Computed values

Crystal, Space group, System, Theory, Remark, ⁴⁵Sc HFC principal component Aii (smallest by absolute value) [MHz], Intermediate-magnitude principal value of the ⁴⁵Sc hyperfine tensor [MHz], Largest-magnitude principal value of the ⁴⁵Sc hyperfine tensor [MHz], Core-polarization contribution to the ⁴⁵Sc isotropic hyperfine coupling constant [MHz]
monoclinic HfO2, P21/c, "F on O's site next to Sc on Hf's site, charge -1, spin 1/2, on the O site with 3 Hf at a mean 2.08 Å, about C1 symmetry, nucleus: Sc with 6 O at 2.05 to 2.31 Å and 1 F at 2.19 Å, part of the defect, 4.21 Å from the atom with the most spin", hybrid DFT (HSE06), transition-metal guests' couplings missed their lab check, -0.03, -0.13, -0.33, -0.12